DFT results

| Crystal | System | Functional | Remark | log10 of the complex formation constant at 25 °C | ΔG°_rxn(25 °C) [kJ/mol] |
|---|---|---|---|---|---|
| aqueous complexation reaction Mn(CH₂N₅)(H₂O)₅⁺ + CH₂N₅⁻ = Mn(CH₂N₅)₂(H₂O)₄⁰ + H₂O | ligand, in any protonation state: 5-aminotetrazolate | ωB97M-V/SMD//B3LYP-D4 with no outer waters | this method missed its lab check; the method's mean absolute error on like measurements is 9.3 log units | 3.6 | -20.3 |